formula	space group	system	method	result
Al9CaSr2	R-3m	Sr-site Y (YSr), 1 in 8	r2SCAN	lattice constant a 5.732 Å; lattice constant c 26.91 Å; mean distance from the doped site to its 16 nearest neighbours 3.381 Å; change in volume per atom -1.109 %
AsRhS	Pca2_1	-	r2SCAN	lattice constant a 5.808 Å; lattice constant b 5.818 Å; lattice constant c 5.800 Å